Calculated properties

formula  functional  remark  result
non-crystalline Fe76B24  r2SCAN  a learned potential made the glass  harmonic heat capacity (100 K) 0.231 J/(g K); harmonic heat capacity (150 K) 0.334 J/(g K); harmonic heat capacity (200 K) 0.399 J/(g K); harmonic heat capacity (250 K) 0.441 J/(g K); harmonic heat capacity (300 K) 0.469 J/(g K); harmonic heat capacity (400 K) 0.501 J/(g K)
amorphous Si55P30K15 oxide  r2SCAN+rVV10  a learned potential made the glass; the cells have voids  electronic dielectric constant 2.17; static dielectric constant 4.81